| Compound | Space group | System | Method | Remark | Result |
|---|---|---|---|---|---|
| interstitial Cu in densified vitreous SiO2 | - | for q = +2, averaged over cells with only the lowest-energy site of each counted | r2SCAN meta-GGA | the glass is a bond-switching model | net Bader charge of Cu 1.29 e; net magnetic moment (spin) 1 μ_B |
| gas-phase reaction GaMe2Cl + H2O → GaMeCl(OH) + CH4 | - | - | ωB97M-V//PBE0-D3(BJ) | not checked against measurements | 298 K reaction enthalpy -68.6 kJ mol⁻¹; free energy change ΔG for the reaction at 298 K, 1 bar -64 kJ mol⁻¹; free energy change ΔG for the reaction at 500 K, 1 bar -62 kJ mol⁻¹; free energy change ΔG for the reaction at 700 K, 1 bar -60 kJ mol⁻¹ |
| gaseous Al(CH2Ph)Cl2 | - | name: (benzyl)dichloroaluminium | r2SCAN-D4//ωB97X-D3(BJ) | this method's mean absolute error is over its lab check's limit | ionization energy without geometry relaxation 8.45 eV |
| ZrO2:Sr,Mo (6.25 and 6.25 cat%, respectively) in the monoclinic P21/c phase | - | zero external stress, random alloy modelled by one Zr28Sr2Mo2O64 SQS | DFT-LDA | not checked against measurements | minimum pseudocubic lattice parameter 5.102 Å; intermediate pseudocubic lattice constant 5.208 Å; maximum pseudocubic lattice parameter 5.233 Å |
| dissociation of Ni(O)H into NiO and H in the gas phase | - | - | ωB97M-V//ωB97X-D3(BJ) | not checked against measurements; unsure, as CCSD(T) disagrees; a ground state's spin is unsure | BDE at 0 K 2.17 eV |
| third intermediate in the aqueous cleavage of the Ge-O bond of Ge(OH)2F-OSiH3 (a cluster model of SiGe's oxide) by water | - | 3 further explicit waters, in pure water, associative path; at this point: adduct | B3LYP-D4/C-PCM | - | Ge(central)–O(leaving) bond length 2.017 Å |
| gas-phase dissociative ionization e⁻ + CuCp(C2Me2) → Cu(C2Me2) + Cp⁺ + 2 e⁻ | - | C2Me2: 2-butyne | B2GP-PLYP-D3(BJ)//ωB97X-D3(BJ) | not checked against measurements | thermodynamic threshold (T = 0 K) 11.93 eV |
| amorphous indium zinc oxide with an atomic In:Zn ratio of 5:1 | - | O atom (bonded to 4 In; 3.03 Å from the defect) (the lower in coupling of 2 such) at an O vacancy holding one H (charge +1; as H on metal; the missing O was bonded to 3 In and 1 Zn; nearest metals In at 2.0 Å, Zn at 2.5 Å, In at 2.6 Å, In at 2.8 Å and In at 3.0 Å) | LAK on r2SCAN geometries | such values missed their lab check; a learned potential made the glass | electric quadrupole coupling constant C_Q of the O-17 nucleus 1.18 MHz |
| La2Au | Pnma | r2SCAN structure, axes b < a < c | r2SCAN + Boltzmann transport with a constant mean free path | not checked against measurements | transverse orbital magnetoresistance Δρ/ρ at Bλ = 100 T nm (averaged over three axes) 2.5 %; transverse orbital magnetoresistance Δρ/ρ at Bλ = 1000 T nm (averaged over three axes) 56 %; longitudinal orbital MR (three-axis average, field × mean free path = 100 T nm) 1.3 %; longitudinal orbital MR (three-axis average, field × mean free path = 1000 T nm) 20 % |
| V_O with H and F added, near the amorphous SiO2/amorphous InGaZnO4 interface | - | at a depth of 5.6 Å in amorphous SiO2 from interface 1 | HSE06 hybrid DFT | one site in one model; shallow levels aren't counted | charge state stable throughout the band gap of amorphous InGaZnO4 2 e |
| N2H4 adsorbed on fluorinated monoclinic HfO2(-111), with 18.3 F per nm² | - | coverage 0.76 per nm², intact | r2SCAN+rVV10 | the surface is metastable, as it has a lower form; a bond of the surface opens | adsorbate net charge from Bader analysis 0.19 e; adsorption-induced change in vacuum level, ΔE_vac -0.99 eV |
| bare molybdenum(110) | - | reaction Hacac → acac* + H* (by O-H scission; Hacac = acetylacetone (enol)), 1.12 nm² supercell | RPBE//r2SCAN+rVV10 | r2SCAN+rVV10 missed its lab check on barriers | transition-state energy relative to the adsorbed state 0.52 eV; transition-state level, with the zero of energy at the separated reactants -0.09 eV |
| Al | Fm-3m | Rh on Al's site at the coherent twin boundary on (111), relative to its site in the bulk | PBEsol on rescaled r2SCAN geometries (VASP) | not checked against measurements | site energy at 0.0 Å from the fault center (hexagonal stacking) 0.024 eV; E_seg (cubic stacking, 2.3 Å from the fault midplane) 0.144 eV; E_seg (cubic stacking, 4.6 Å from the fault midplane) -0.023 eV |
| [Ru(C2H7NO)(H2O)4]³⁺(aq) | - | octahedral, doublet, ligand bound by 1 alcohol OH and 1 amine N, protonated at coordinated alcohol O; ligand, in any protonation state: ethanolamine | ωB97M-V/SMD//B3LYP-D4 with no outer waters | - | Wiberg bond order from Ru to the ligand's alcohol OH 0.41; Wiberg bond index (WBI) for Ru–N(amine) 0.51; Ru–Ow Wiberg bond index (min) 0.28; largest Ru–water Wiberg bond order 0.41 |
| tetragonal (P42/nmc) ZrO2 with Mg on 6.25% of the cation sites and compensating vacancies on 3.12% of the O sites | - | clamped to the polar phase's (111) plane at -2% biaxial strain, in its own lowest orientation, one quasi-random Zr30Mg2O62 cell | r2SCAN meta-GGA | the same calculation in r2SCAN+rVV10 missed its lab check | average clamped static dielectric constant 38.6; zero-frequency out-of-plane permittivity, strain-clamped, with the fourfold axis roughly 55° from the film normal 42.3; lowest principal static κ at fixed strain 20.2; intermediate principal static κ at fixed strain 42.7; highest principal static k value at fixed strain 52.7 |
| gaseous BH2(SiMe3) | - | name: (trimethylsilyl)borane | r2SCAN-D4//ωB97X-D3(BJ) | not checked against measurements | ionization energy without geometry relaxation 9.35 eV; IP_ad (cation rearranges during geometry optimization) 7.94 eV; vertical electron affinity EA_v 0.60 eV; adiabatic electron affinity (EA_a) 0.88 eV; anion vertical electron detachment energy (VEDE) 1.01 eV |